compound  space group  theory  calculated band gap [eV]
IBr2Cl  P21/m  HSE06  2.3
Cs$_3$Mg$_2$Cl$_7$ (cesium magnesium chloride)  #139  r2SCAN+rVV10  5.4
CsVWO6  P1  r2SCAN  2.6
CsAgBrCl  P4/nmm  HSE06  3.2
Ta2Pt3S8  Pbam  r2SCAN  0.9
BaTe$_2$O$_5$  #13  G0W0 with spin-orbit coupling  4.8
Ca$_5$BiSb$_2$ (calcium bismuth antimonide)  #140  r2SCAN+rVV10  0.0
CsCo$_2$VS$_6$ (cesium cobalt vanadium sulfide)  #8  HSE06  1.0
RbAuS (rubidium gold sulfide)  #63  HSE06  2.9
HfZnPN  #166  PBEsol  0.1
Ba$_4$Ti$_3$GeO$_{12}$  #160  DD-RSH-CAM with spin-orbit coupling  4.9
dilithium imide (Li$_2$NH)  #11  HSE06  4.2